DFT results

In6N2P3Sb (No. 6) / r²SCAN / enthalpy of formation -0.10 eV atom⁻¹
C2InSiTi4 (No. 187) / GGA-PBEsol / enthalpy of formation -0.82 eV atom⁻¹
BeCd2HgS4 (No. 121) / GGA-PBEsol / enthalpy of formation -0.60 eV atom⁻¹
AlBN2 (No. 12) / LDA (remark: doubtful: it includes the strain energy of another functional's geometry) / enthalpy of formation -1.12 eV atom⁻¹
Ba3SeSi (No. 74) / r²SCAN / enthalpy of formation -1.07 eV atom⁻¹
C2CrSc (No. 129) / WC / enthalpy of formation -0.30 eV atom⁻¹
BaCdNaSb (No. 129) / GGA-PBEsol / enthalpy of formation -0.42 eV atom⁻¹
ordered Cd0.6Zn0.4S (No. 119) / r²SCAN / enthalpy of formation -0.85 eV atom⁻¹
Ag2Au3MgSr (No. 5) / MACE-MPA-0 (machine-learned potential) / enthalpy of formation -0.47 eV atom⁻¹
divanadium nitride (No. 136) / HSE / enthalpy of formation -0.97 eV atom⁻¹ [measured: V2N (P-31m): formation enthalpy = -264.5 kJ/mol (298 K)]
Ti2Au2C (R-3m) / RPA@r2SCAN / enthalpy of formation -0.55 eV atom⁻¹
FeV (No. 123) / r²SCAN (remark: doubtful) / enthalpy of formation -0.06 eV atom⁻¹
Ag8Nb (No. 139) / SevenNet-0 (machine-learned potential) / enthalpy of formation 0.13 eV atom⁻¹
ordered ZnSe0.375Te0.625 (No. 156) / GGA-PBEsol / enthalpy of formation -0.47 eV atom⁻¹
AuGa3Sc2 (No. 156) / r²SCAN / enthalpy of formation -0.75 eV atom⁻¹
LiNi5 (No. 155) / r²SCAN / enthalpy of formation 0.04 eV atom⁻¹
Ge13Sn3 (R3m) / PET-MAD-S 1.6 (machine-learned potential) / enthalpy of formation 0.04 eV atom⁻¹
BaCu2HgP2 (No. 164) / rSCAN (remark: doubtful: it includes the strain energy of another functional's geometry) / enthalpy of formation -0.33 eV atom⁻¹
Nb2Co7 (C2/m) / r²SCAN (remark: doubtful: it includes the strain energy of another functional's geometry) / enthalpy of formation -0.03 eV atom⁻¹
AgNi2AlTe4 (I-42m) / MS-PBEl (remark: doubtful: it includes the strain energy of another functional's geometry) / enthalpy of formation -0.14 eV atom⁻¹
F6ScTl (No. 148) / RPA@r2SCAN (remark: doubtful: it includes the strain energy of another functional's geometry) / enthalpy of formation -2.99 eV atom⁻¹
CaSi2Zn2 (No. 139) / OFR2 (remark: doubtful: it includes the strain energy of another functional's geometry) / enthalpy of formation -0.31 eV atom⁻¹
W2Nb3Ni (Pmmm) / GGA-PBEsol / enthalpy of formation 0.27 eV atom⁻¹
RuInSe4 (P21/c) / SOGGA (remark: doubtful: it includes the strain energy of another functional's geometry) / enthalpy of formation -0.30 eV atom⁻¹
Ni2MoS2Se4 (P3m1) / LDA / enthalpy of formation -0.43 eV atom⁻¹
C5MoSi4 (No. 160) / LDA (remark: doubtful: it includes the strain energy of another functional's geometry) / enthalpy of formation -0.04 eV atom⁻¹
Br4I2K2Ti (No. 12) / LDA / enthalpy of formation -1.93 eV atom⁻¹
Sc6Co2Ru3 (Immm) / r²SCAN / enthalpy of formation -0.40 eV atom⁻¹
Mg4O5Sr (No. 12) / BEEF-vdW (remark: doubtful: it includes the strain energy of another functional's geometry) / enthalpy of formation -2.67 eV atom⁻¹
Ba2Cu2Cd2O5 (C2/m) / GAM / enthalpy of formation -1.16 eV atom⁻¹
FeHf4Ir3 (No. 139) / SevenNet-0 (machine-learned potential) / enthalpy of formation -0.79 eV atom⁻¹
VCrMnGe (F-43m) / r²SCAN (remark: doubtful) / enthalpy of formation -0.16 eV atom⁻¹